Computed values

r2SCAN+DMFT at 600 K with a fixed double counting, paramagnetic run on CrCoSi (Pnma), double counting: fixed, bands: r2scan, kelvin: 600 finished: paramagnet's gap by DMFT = 0.0 eV, paramagnet's largest lasting local moment along one axis by DMFT = 1.70 μB, largest instantaneous local moment along one axis by DMFT = 2.56 μB
r²SCAN run on IrMn2H6 (R-3m, rhombohedral) finished: formation energy = -0.11 eV/atom
r2SCAN+rVV10 run on VBeS3 (C2221, orthorhombic) finished: magnetic moment = 0.00 μB/atom
r2SCAN+rVV10 run on CrSn3P4 (P2/c) finished: formation energy = 0.00 eV/atom
r2SCAN+rVV10 run on GeSi2N4 (P-3m1, trigonal) finished: calculated band gap = 3.76 eV
r2SCAN+rVV10 run on TiW (Fd-3m), (331) surface finished: surface energy = 2.91 J/m2
r2SCAN+U run on FeAgRbF6 (Cccm, orthorhombic) finished: largest atomic moment = 3.99 μB, magnetisation = 0.00 T, lead of parallel spins over the best other order = -118 meV per magnetic atom
r2SCAN+U run on FeCaLiF6 (P-31c, trigonal) (remark: the magnetic order is undecided) finished: magnetic moment = 0.00 μB/atom
r²SCAN run on RuFe3Sc2 (P63/mmc, hexagonal) finished: density = 6.56 g/cm³, energy above competing phases = 21 meV/atom, cohesive energy = 4.98 eV/atom, states at Fermi level = 0.44 per eV per atom
r2SCAN+U run on VOF (Pnma) (remark: the magnetic order is undecided) finished: magnetic moment = 0.67 μB/atom
r²SCAN run on beta-Si3N4 (P63/m) finished: density = 3.20 g/cm³, energy above competing phases = -500 meV/atom, cohesive energy = 6.02 eV/atom [expt.: density = 3.187 g/cm³ (β, theoretical density from lattice); Si3N4 (hexagonal): cohesive energy = 5.93 eV per atom (atomization energy from thermochemical data at 298 K)]
r²SCAN run on OsSnNa2O6 (C2/m, monoclinic) finished: shear modulus = 46 GPa, Young's modulus = 118 GPa